Calculated properties

* Na segregated at the Σ9 (114)[1-10] symmetric tilt grain boundary in bcc Mo, one solute per 0.84 nm² of GB, occupying the most loosely packed Mo site: r2SCAN meta-GGA (remark: this method missed its lab check) segregation energy from a substitutional site in bulk Mo (negative if bound) -1.75 eV
* Sn at the Mo(110)/TaN(0001) coincidence interface with Ta-terminated WC-type TaN, 1.05 nm² of interface per solute atom, surface cell ratio 15:14, relative rotation 0.4°, residual TaN strain 1.4% / -0.7%: DFT (PBEsol) (remark: not checked against measurements; an idealized interface, with no sites tried inside the TaN) segregation energy from a substitutional site in bulk Mo (negative if bound) (most stable site) -0.42 eV
* Ag-segregated Mo(110)/TiN(001) coincidence interface, 0.84 nm² of interface per solute atom, surface cell ratio 12:10, relative rotation 26.2°, residual TiN strain -1.9% / -4.1%: RPBE (remark: not checked against measurements; an idealized interface, with no sites tried inside the TiN) segregation energy from a substitutional site in bulk Mo (negative if bound) (most stable site) -1.12 eV